DFT results

DFT-r2SCAN predicts that orthorhombic IrRh₈Ru₂V [Pmm2] has a modulus of rigidity of 131 GPa and an elastic modulus of 343 GPa.
DFT-r2SCAN predicts that trigonal GaLaLiN₄Nb [P3₁] has a modulus of rigidity of 60 GPa and an elastic modulus of 150 GPa.
r2SCAN+rVV10 gives As2SeS2 [Pmn21] a modulus of rigidity of 8 GPa and an elastic modulus of 22 GPa.
r2SCAN+rVV10 predicts that PbBi2Se4 [R-3m] (no spin) has a modulus of rigidity of 22.3 GPa and an elastic modulus of 55.7 GPa.
DFT-r2SCAN predicts that Mn3ScO6 [Ibca] has a modulus of rigidity of 74 GPa and an elastic modulus of 195 GPa.
r2SCAN+rVV10 predicts that rhombohedral CaMgSe₂ [R3̄m] has a modulus of rigidity of 39 GPa and an elastic modulus of 96 GPa.
DFT-r2SCAN gives rhombohedral ordered In₀.₅Al₀.₅Te [R3m] a modulus of rigidity of 11 GPa and an elastic modulus of 27 GPa.
DFT-PBEsol gives hexagonal Al₅Zn [P6₃/mmc] a modulus of rigidity of 33 GPa and an elastic modulus of 88 GPa.
r2SCAN+rVV10 predicts that rhombohedral Li₂S₃Sn₂ [R3̄m] has a modulus of rigidity of 30 GPa and an elastic modulus of 76 GPa.
r2SCAN+rVV10 gives tetragonal BInP₂ [I4̄2d] a modulus of rigidity of 69 GPa and an elastic modulus of 170 GPa.
DFT-r2SCAN gives orthorhombic NiZn₂ [Immm] a modulus of rigidity of 47 GPa and an elastic modulus of 127 GPa.
DFT-r2SCAN predicts that monoclinic As₆BeZn₈ [P2₁] has a modulus of rigidity of 36 GPa and an elastic modulus of 92 GPa.
r2SCAN+rVV10 predicts that triclinic AlBe₂F₁₄H₄InNNa₂Tl₃ [P1] has a modulus of rigidity of 13 GPa and an elastic modulus of 35 GPa.
r2SCAN+rVV10 gives rhombohedral HfO₆Te₂ [R3̄] a modulus of rigidity of 12 GPa and an elastic modulus of 29 GPa.
DFT-r2SCAN gives monoclinic As₄Mo₃S₆Se₂Si₄ [Cm] a modulus of rigidity of 18 GPa and an elastic modulus of 45 GPa.
r2SCAN+rVV10 predicts that BeIn2GeN4 [I-4] has a modulus of rigidity of 90 GPa and an elastic modulus of 229 GPa.
DFT-PBEsol gives rhombohedral C₃In₂Ti₅ [R3̄m] a modulus of rigidity of 115 GPa and an elastic modulus of 275 GPa.
DFT-r2SCAN gives tetragonal N₃₆Sc₁₇Ti₁₈ [I4̄m2] a modulus of rigidity of 185 GPa and an elastic modulus of 443 GPa.
r2SCAN+rVV10 predicts that ZnGa4P4S [R3m] has a modulus of rigidity of 53 GPa and an elastic modulus of 132 GPa.
DFT-r2SCAN gives orthorhombic Be₄Ge₃O₁₀ [Pmn2₁] a modulus of rigidity of 148 GPa and an elastic modulus of 366 GPa.
r2SCAN+rVV10 gives HgSn6 [Cmcm] a modulus of rigidity of 22 GPa and an elastic modulus of 56 GPa.
DFT-r2SCAN gives cubic Hf₁₂Li₃MgN₁₆ [Im3̄m] a modulus of rigidity of 193 GPa and an elastic modulus of 463 GPa.
DFT-r2SCAN predicts that tetragonal Al₂Ga₂Ge₃Os₄ [P4̄c2] has a modulus of rigidity of 107 GPa and an elastic modulus of 273 GPa.
DFT-r2SCAN predicts that Ru4BeSi2 [Pnma] has a modulus of rigidity of 107 GPa and an elastic modulus of 283 GPa.